DFT (r2SCAN) run on ScIr3 (No. 123) finished: energy of formation = -0.64 eV per atom
DFT (r2SCAN) run on Cs3Cr3Sn2Bi6Sb (No. 6) finished: energy of formation = -0.12 eV per atom
PBE0 run on Rb2NaInF6 (No. 164) finished: energy of formation = -2.77 eV per atom
DFT (r2SCAN) run on Y5CoGe3 (No. 193) finished: energy of formation = -0.69 eV per atom
DFT (r2SCAN) run on LiZrPtAl (F-43m) finished: energy of formation = -0.96 eV per atom
hybrid DFT (HSE06) run on K4Cu4AlF15 (No. 6) finished: energy of formation = -2.55 eV per atom
DFT-PBE run on RbNi2P (No. 59) finished: energy of formation = -0.35 eV per atom
r²SCAN+rVV10 run on Rb2GeS3 (No. 12) finished: energy of formation = -1.12 eV per atom